With MS-B86bl, we obtain for V<sub>2</sub>TaHfGe<sub>2</sub> (P4mm, no. 99) an atomic volume of 16 A^3/atom.
With SevenNet-l3i5 (machine-learned potential), we obtain for Sn<sub>3</sub>Cu<sub>3</sub>Pd<sub>4</sub>Ni<sub>2</sub> (P3m1, no. 156) an atomic volume of 15 A^3/atom.